Computed values

GeSiV (F222, No. 22) was studied in PBE, where its density of states within about 0.2 eV of the Fermi level equals 0.620 states/eV per atom.
the GeSiTa (001) surface (C2, No. 5) (20.0 Å thick) was studied in PBEsol, where its density of states within about 0.2 eV of the Fermi level equals 0.482 states/eV per atom.
the CsCl-type AlRh (110) surface (6.4 Å thick) was studied in PBEsol, where its density of states within about 0.2 eV of the Fermi level equals 0.482 states/eV per atom.
the Mo4W (100) surface (C2/m, No. 12) (19.4 Å thick) was studied in BLYP, where its density of states within about 0.2 eV of the Fermi level equals 0.718 states/eV per atom.
Within PBEsol, the fcc Sn (111) surface (8.4 Å thick) is found to have a density of states within about 0.2 eV of the Fermi level of 0.585 states/eV per atom.
the AsPRu2 (010) surface (Pmc2_1, No. 26) (6.5 Å thick) was studied in vdW-DF-cx, where its density of states within about 0.2 eV of the Fermi level equals 0.601 states/eV per atom.
the 4H-Ag (0001) surface (11.9 Å thick) was studied in PW91, where its density of states within about 0.2 eV of the Fermi level equals 0.287 states/eV per atom.
Within PBE, TiCoNiSi6 (I4mm) is found to have a density of states within about 0.2 eV of the Fermi level of 0.351 states/eV per atom.
Within PW91, BC8 Ge is found to have a density of states within about 0.2 eV of the Fermi level of 0.182 states/eV per atom.
Within PBEsol, IrTe2 (C2/m, No. 12) is found to have a density of states within about 0.2 eV of the Fermi level of 0.221 states/eV per atom.
Within WC, the AgAl2Cu (110) surface (P4mm, No. 99) (9.9 Å thick) is found to have a density of states within about 0.2 eV of the Fermi level of 0.439 states/eV per atom.
the rutile IrO2 (001) surface (4.7 Å thick) was studied in PBE, where its density of states within about 0.2 eV of the Fermi level equals 1.060 states/eV per atom.